First-principles data

monoclinic ordered Ge0.5Si0.5O2 (space group No. 14), (001) face, 7.0 Å thick film by PBE+D3(BJ) (remark: doubtful: it includes the strain energy of another functional's geometry) → surface energy 1.91 J/m2
monoclinic ordered Na0.5Li0.5Ta0.5Nb0.5O3 (space group No. 5), neutral O monovacancy (VO) (site 1 of 3), relative to the pure elements, supercell of 30 atoms by DFT-PBEsol → formation energy 5.89 eV